Calculated properties

At the vdW-DF-C09 level, NbTaLa2O8 (#5) shows a reciprocal of the direction-averaged inverse hole effective mass of 1.998 m0.